First-principles data

r²SCAN predicts that monoclinic La6CN2F3 [C2/m] has a calculated band gap of 0.00 eV.
HSE predicts that rhombohedral Pd2Te3 [R-3m] has a calculated band gap of 0.00 eV.
r²SCAN gives RaCdF4 [Cmc21] a calculated band gap of 4.52 eV.
HSE gives hexagonal YAlCO [P6_3mc] a calculated band gap of 2.20 eV.
HSE gives tetragonal Zr2FeNiSb2 [I-42d] a calculated band gap of 0.94 eV.
HSE predicts that trigonal MnAuSn2 [P-3m1] has a calculated band gap of 0.00 eV.
HSE predicts that triclinic C10H12BrNO4 [P-1] has a calculated band gap of 4.10 eV.
r²SCAN gives cubic MgAgZnAl [F-43m] a calculated band gap of 0.00 eV.
r²SCAN gives orthorhombic Rh5Ge2Si [Pbam] a calculated band gap of 0.00 eV.
HSE gives monoclinic TlOsH2Br8 [C2/m] a calculated band gap of 1.11 eV.
HSE predicts that monoclinic Na2LiBO3 [C2] has a calculated band gap of 5.44 eV.
r²SCAN gives hexagonal Ti6AgSb2 [P-62m] a calculated band gap of 0.00 eV.
HSE gives orthorhombic LiAg2BrCl2 [Cmc2_1] a calculated band gap of 3.28 eV.
HSE gives CaCrO4 [Cmcm] a calculated band gap of 4.18 eV.
HSE predicts that trigonal Ce2PH2I [P-3m1] has a calculated band gap of 1.72 eV.
r²SCAN+rVV10 predicts that triclinic Ag2NiV2Te6 [P-1] has a calculated band gap of 0.00 eV.
r²SCAN+rVV10 predicts that tetragonal Ca4Pd3Bi8 [P-4m2] has a calculated band gap of 0.00 eV.
HSE gives triclinic C11H18N4O2S2 [P-1] a calculated band gap of 3.51 eV.
HSE gives trigonal KAgFe2Br8 [P-3] a calculated band gap of 2.43 eV.
HSE gives monoclinic C16H21NO2 [P2_1] a calculated band gap of 4.88 eV.
HSE gives orthorhombic CsAuTe [Pmma] a calculated band gap of 1.78 eV.
HSE gives triclinic C20H10ClFN2O [P-1] a calculated band gap of 2.15 eV.
r²SCAN predicts that Sc5Sn3 [I4/mcm] has a calculated band gap of 0.00 eV.
r²SCAN predicts that monoclinic BiCuF5 [C2/c] has a calculated band gap of 1.49 eV.
r²SCAN+U predicts that monoclinic Sr2Ca2MnFe3O12 [Pm] has a calculated band gap of 0.00 eV.
r²SCAN predicts that monoclinic CuAu2 [C2/m] has a calculated band gap of 0.00 eV.
r²SCAN gives triclinic Ag5O2(PO4)2 [P-1] a calculated band gap of 0.09 eV.
HSE gives monoclinic Ag(BF4)2 [C2/m] a calculated band gap of 2.99 eV.
HSE gives tetragonal CaBi2O6 [P4_2/mnm] a calculated band gap of 0.94 eV.
r²SCAN predicts that monoclinic Na3Y(PO4)2 [C2/m] has a calculated band gap of 5.61 eV.
HSE gives Eu2SiN3 [Cmce] a calculated band gap of 0.09 eV.
HSE predicts that monoclinic KAuH2F8 [C2/m] has a calculated band gap of 4.38 eV.